Calculated properties

CrSiTe3 (space group R-3) was studied in r²SCAN+rVV10, where its interlayer sliding barrier equals 1.59 meV/Å².
Within r²SCAN+rVV10, tetragonal Ba4CuAgBi2 (space group P4/mmm) is found to have a V/N of 35.9 Å3/atom.
cubic Tb6Mg23 (space group Fm-3m) was studied in BEEF-vdW, where its V/N equals 25.1 Å3/atom.
Within r²SCAN+rVV10, a (100)-oriented surface of tetragonal Sr3Nb2O7 (space group I4/mmm) is found to have a surface formation energy of 1.35 J m⁻².
CaCd2Zn3 (space group Cmmm) was studied in r2SCAN meta-GGA, where its crystallographic density Dx equals 6.41 g/cm3, its E_hull (compound itself excluded from the hull) equals 47 meV/atom, its energy of cohesion equals 1.65 eV per atom and its total density of states (TDOS) at EF equals 0.35 per eV per atom.
tetragonal Zr4TcPd11 (space group I4/mmm) was studied in r2SCAN meta-GGA, where its net spin moment equals 0.00 μ_B/atom.
tetragonal Hf2Ge (space group I4/mcm) was studied in r2SCAN meta-GGA, where its E_form equals -0.72 eV per atom.
Within SCAN, Sc3O (space group P-3m1) (remark: the magnetic order is undecided) is found to have a net spin moment of 0.04 μ_B/atom.
Within r2SCAN meta-GGA, Cs2TaNbN4 (space group I-4) is found to have a net spin moment of 0.00 μ_B/atom.
tetragonal Li3AgIn4S8 (space group P-4) was studied in r2SCAN meta-GGA, where its E_form equals -0.99 eV per atom.
Within r²SCAN+U, Sr10CoFe4Mo5O30 (space group P-1) is found to have a modulus of rigidity of 47 GPa and an E of 128 GPa.
Within r2SCAN meta-GGA, tetragonal KLaNi4As4 (space group P4/mmm) is found to have a crystallographic density Dx of 6.26 g/cm3, an energy of cohesion of 4.14 eV per atom and a total density of states (TDOS) at EF of 0.62 per eV per atom.